DFT results

BaSr3ZnAu (Pmm2) | DFT-HSE06 (remark: doubtful: it relaxed to a cell whose proportions differ from the given one's by over 8%) | density of states within about 0.4 eV of the Fermi level: 0.947 states/eV per atom | highest zone-centre vibration of the computed cell: 119.0 cm⁻¹ | energy of mixing from Sr4ZnAu and Ba4ZnAu in the P4/mmm structure: -2.889 meV/atom
orthorhombic B19 nitinol | TPSS (remark: doubtful: it relaxed to a cell whose proportions differ from the given one's by over 8%) | density of states within about 0.4 eV of the Fermi level: 1.104 states/eV per atom
Al3CN2Ti6 (C2/m), on the lattice of Hf6Al3CN2 | DFT-PBEsol | density of states within about 0.4 eV of the Fermi level: 0.657 states/eV per atom
Sc4HfTiIn6 (I4/mmm), +2.25% biaxial strain in the (001) plane, other dimensions held | DFT-HSE06 | density of states within about 0.4 eV of the Fermi level: 0.444 states/eV per atom | spin polarisation near the Fermi level: 13.77 % | largest spin moment on one atom: 1.349 μB | energy relative to the unstrained cell: 15.29 meV/atom | mean in-plane stress, positive in tension: 3.626 GPa
AuPdSb (P213) | BLYP (remark: doubtful) | density of states within about 0.4 eV of the Fermi level: 0.423 states/eV per atom
Ag10InSn (C2/m) | TM | density of states within about 0.4 eV of the Fermi level: 0.280 states/eV per atom
La3FeBi (R3m) | HSEsol+SOC | density of states within about 0.4 eV of the Fermi level: 0.614 states/eV per atom
Co2NiSi3P6 (C2) | DFT (LDA) | density of states within about 0.4 eV of the Fermi level: 0.462 states/eV per atom
AgAuTi4Zr6 (I4/mmm) | DFT-PBEsol | density of states within about 0.4 eV of the Fermi level: 1.130 states/eV per atom | shear modulus (Hill average): 40.13 GPa | Young's modulus (Hill average): 107.6 GPa | elastic constant C11: 146.9 GPa | elastic constant C12: 83.14 GPa | elastic constant C13: 102.9 GPa
IrPt2Sc3 (C2/m) | BLYP (remark: doubtful: the cells may differ in a second way, such as a distortion that only some of them made, so their differences needn't come from the stated change) | density of states within about 0.4 eV of the Fermi level: 0.582 states/eV per atom
Cr2Mo6Sc3Zr (R3m) | revTPSS | density of states within about 0.4 eV of the Fermi level: 1.012 states/eV per atom
1T-niobium diselenide (P-3m1) | BEEF-vdW | density of states within about 0.4 eV of the Fermi level: 0.569 states/eV per atom
Si6GeCSn4 (C2), -1.2% biaxial strain in the (001) plane | optB88-vdW | density of states within about 0.4 eV of the Fermi level: 0.135 states/eV per atom
Cu3BiSe4 (I-42m) | optB88-vdW | density of states within about 0.4 eV of the Fermi level: 0.587 states/eV per atom
BaNiSb2V (I-4m2) | DFT-r2SCAN | density of states within about 0.4 eV of the Fermi level: 0.584 states/eV per atom | spin polarisation near the Fermi level: 24.28 % | largest spin moment on one atom: 2.042 μB
Al4Co4GeSi (C2/m) | DFT (LDA) | density of states within about 0.4 eV of the Fermi level: 0.592 states/eV per atom